Calculated properties

Mn₄Pd₅Sn₄ (space group P-43m) by r²SCAN -> net magnetization 1.26 Bohr magnetons per atom
LaMn₂Ge₂ (space group I4/mmm) by GGA-PBE -> net magnetization 0.00 Bohr magnetons per atom; vs measured: saturation moment per atom = 0.6 μB (ThCr2Si2 type, powder, 4.2 K, at 20 kOe, Faraday method)
PbAuI₃ (space group C2/m) by r²SCAN -> net magnetization 0.00 Bohr magnetons per atom
Pb₂TiTcO₆ (space group Pma2) by r²SCAN -> net magnetization 0.00 Bohr magnetons per atom
Na2NiCl4 (space group Cmmm) by r²SCAN+U -> net magnetization 0.00 Bohr magnetons per atom
Dy₂SiTe (space group I4₁/amd) by r²SCAN (remark: 4f moments left out) -> net magnetization 0.00 Bohr magnetons per atom
ferric oxide (space group P3₁21) by r²SCAN+U -> net magnetization 0.00 Bohr magnetons per atom; vs measured: Fe2O3 (γ (maghemite)): saturation moment per atom = 0.478 μB
Hf₂CrRe₃ (space group P6₃/mmc) by GGA-PBE -> net magnetization 0.00 Bohr magnetons per atom